Formula	Symmetry	Case	Theory	Result	lab value
Na2PtO2	Immm	+2.4% biaxial strain in the (001) plane	PET-OMAD-S (machine-learned potential)	minimum optical phonon frequency ω_min at the Γ point (imaginary modes negative) 120.4 cm^-1	-
FeSi-type MnSi	-	under biaxial strain of +0.5% in the (001) plane	PBEsol	magnetic moment 0.49 μ_B/atom	unstrained MnSi (P213): saturation moment per atom 0.2 μB (magnetization measurement)